Calculated properties

KYIn2I6 [#146]
functional: DFT-r2SCAN
theoretical width of the largest electronic gap close to EF: 2.821 eV
theoretical energy separation between the highest filled and lowest empty states: 2.821 eV

Li2TaNbO6 [Pmm2], S substituting for O (next to 1 Nb), 1 in 18
functional: DFT-PBEsol
energy of substitution: 3.29 eV

Pt2Au2Cu3 [#2]
functional: MACE-MPA-0 (machine-learned potential)
enthalpy of formation: -0.05 eV per atom

CsVS2 [#15]
functional: PET-OMat-S (machine-learned potential)
remark: without LO-TO splitting
ω_max(Γ): 440 cm-1

γ-titanium aluminide [#123], Cu_Al, 1 in every 16 substituted
functional: DFT-r2SCAN
length of lattice vector a: 2.802 Å
unit-cell parameter c: 4.055 Å
average distance from the dopant site to its 12 nearest neighbors: 2.806 Å
volumetric strain based on volume per atom: -0.830 %

Mn3Fe4 [C2/m]
functional: DFT-r2SCAN
total magnetic moment per atom: 3.13 μB/atom

scandium monotelluride (ScTe) [#194], Se_Te (site 2 of 2), 1 in every 16 substituted
functional: DFT (LDA)
energy of substitution: -0.62 eV

(010)-oriented Ag2ZnIn2S5 surface [#8], d_slab = 4.0 Å
functional: PET-OMAD-S (machine-learned potential)
surface energy per unit area: 0.35 J/m^2